We ran r2SCAN on SrW<sub>5</sub>B<sub>18</sub> (P3m1) and found that its density is 8.32 g cm⁻³, its ΔE vs. competing phases is 347 meV atom⁻¹, its cohesive energy (E<sub>coh</sub>) is 6.43 eV/atom and its N(E<sub>F</sub>) is 0.30 per eV per atom.